Computed values

compound & symmetry & case & theory & remark & result \\
\hline
CsGeSe3 & P-1 & - & DFT-r2SCAN & - & static relative permittivity 9.2 \\
Ca$_{2}$OS & R$\bar{3}$m & - & MGGAC & - & CBM effective mass 0.50 m_0 \\
Ba$_{4}$N$_{2}$HI & R$\bar{3}$m & - & DFT (LDA) & doubtful: it includes the strain energy of another functional's geometry & formation enthalpy -1.02 eV atom⁻¹ \\
intermetallic W$_{8}$Hg & I4/mmm & +3.6% uniaxial strain along [001] & CHGNet 0.3.0 (machine-learned potential) & - & energy relative to the unstrained structure 6.710 meV per atom; stress along the uniaxial loading direction (positive for tension) 3.689 GPa \\